DFT results

* amorphous InGaZnO4 of low density (5.53 g/cm³), Zn atom (neighbours O at 1.89 and 1.92 Å; nearest metal Zn at 2.45 Å; 2.24 Å from the defect) with the most spin in its sphere at an O vacancy holding one H (charge 0; as H on metal; the missing O was bonded to 1 In and 2 Zn; nearest metals Zn at 1.5 Å, Zn at 2.2 Å, In at 2.3 Å, Ga at 3.0 Å and Zn at 3.4 Å): LAK on r²SCAN geometries (remark: a learned potential made the glass; it may ionize in a larger cell; this form is never the stable one in HSE06) net s spin on the atom (in its PAW sphere) 0.101 electrons, net p spin on the atom (in its PAW sphere) 0.069 electrons, net d spin on the atom (in its PAW sphere) -0.001 electrons